Simulation summary

HfRuTaO7 (P2/c) by r²SCAN+rVV10 -> calculated electronic band gap 0.57 eV
BeInAl$_2$SiN$_5$ (P1) by HSE06 -> calculated electronic band gap 4.56 eV
strontium hexafluorotitanate (P2/c) by HSE06 -> calculated electronic band gap 6.90 eV
Mg3MoN4 (Fmm2) by r2SCAN -> calculated electronic band gap 1.57 eV